DFT results

rutile (titania), Mo replacing Ti, charge +1, spin 1/2, about Cs symmetry, nucleus: Ti with 6 O at 1.93 to 2.01 Å, 3.61 Å from the atom with the most spin, mean of 2 alike
functional: DD-PBE0 on HSE06 geometries
remark: hardly checked against measurements for such a metal; its structure isn't quite that of the measured centre
A_iso(⁴⁷Ti): -3.66 MHz
⁴⁷Ti anisotropic hyperfine coupling b (A∥ = a + 2b): -0.49 MHz